DFT results

interfacial Cl in the Ir(111)/N-TaN(0001) coincidence interface (N-terminated TaN, WC structure type) (one impurity atom per 1.02 nm², near-coincidence match of 16:13 surface cells, in-plane rotation 13.9°, misfit accommodated by straining TaN 2.7% and 2.7%) was studied in RPBE (remark: the same calculation in r2SCAN missed its lab check; an idealized interface, with no sites tried inside the TaN; the fracture surfaces are metastable), where its solute-induced change in the work of separation per solute atom in the Rice-Wang model, solute on the Ir side after fracture (negative = embrittling) equals -2.46 eV.